Simulation summary

According to a search for surface states (r2SCAN+rVV10), CuSe3Br (space group Pmna) (remark: may differ on a face or cut of like energy) has a computed extent of unoccupied surface states into the band gap of 0.01 eV, a computed in-gap extent of occupied surface states above the bulk VBM of 0.00 eV and a computed energy range of the band gap covered by surface states of 0.01 eV.